Computed values

PBEsol on HSE06 geometries predicts that nitrogen at an interstitial site in monoclinic zirconium(IV) oxide (space group P2₁/c, monoclinic) (charge 0, spin 1/2, about C1 symmetry, nucleus: Zr with 7 O at 2.10 to 2.32 Å and 1 N at 2.20 Å, 2.2 Å from the atom with the most spin) (remark: this charge is never the stable one; the isotropic part lacks core polarization) has an axial ⁹¹Zr hyperfine coupling b (A∥ = a + 2b) of -1.04 MHz.